Computed values

crystal  system  functional  greatest force pulling the I back [eV/Å]  rise of the I at the greatest force [Å]  angle of its flight from the normal (as the I comes clear) [degrees]  kinetic energy of its lateral motion (as the I comes clear) [eV]  kinetic energy of the slab (as the I comes clear) [eV]  largest displacement in the slab (as the I comes clear) [Å]
(2×1)-reconstructed Si(100) surface with one H per dimer atom, of which 6.8 per nm² are then replaced with I  recoil ejection of I from the surface, kick along the outward normal to the I atom, which has 1 I-Si bond to the surface and is outermost, 1.18 nm² cell at 0 K, one trajectory after a recoil of 3.732 eV  r2SCAN molecular dynamics  1.88  0.71  2  0.00  0.55  0.29